First-principles data

With r2SCAN+rVV10//rev-vdW-DF2, we obtain for the reaction CoCp2(g) + 13/4 Al(C2H5)3(g) → CoAl(s) + 9/4 Al(C2H5)2Cp(g) + 11/8 C2H4(g) + 13/4 C2H6(g) (remark: this method missed its lab check, putting depositions too far uphill) a ZPE-uncorrected reaction energy (electronic energies only) of -2.80 eV, a reaction Gibbs energy at 200 °C with all gaseous species at partial pressures of 1 bar of -4.07 eV, a reaction Gibbs energy at 300 °C with all gaseous species at partial pressures of 1 bar of -4.34 eV and a reaction Gibbs energy at 400 °C with all gaseous species at partial pressures of 1 bar of -4.59 eV. With r2SCAN on HSE06 geometries, we obtain for a manganese-on-silicon substitution in 4H-SiC (4H polytype, charge -2, spin 5/2, on the hexagonal site of Si, about C3v symmetry, nucleus: Si with 4 C at 1.82 to 1.90 Å, 3.08 Å from the atom with the most spin, mean of 9 alike) (remark: the isotropic part lacks core polarization) a Si-29 contact hyperfine constant of -6.39 MHz and a ²⁹Si anisotropic hyperfine parameter b (with A∥ = a + 2b) of -0.43 MHz. Calculations on SF6 on hydroxylated hexagonal La2O3(0001) at 10.0 OH nm⁻² (non-dissociative adsorption, θ = 0.83 nm⁻²) with r2SCAN+rVV10 (remark: not checked against measurements; one of several forms of this termination; the surface is metastable, as it has a lower form; at best metastable, as a reacted form is lower in r2SCAN+rVV10) yield an adsorption energy (negative if bound) of -0.38 eV. With ωB97M-V//ωB97X-D3(BJ), we obtain for the gas-phase oxygen transfer Pt(CH3)2(cod) + N2O → PtO(CH3)2(cod) + N2 (cod: 1,5-cyclooctadiene) (remark: this method missed its lab check on activation energies) a Δ‡H at 298 K (singlet PES, referenced to separated reactants) of 196.3 kJ/mol.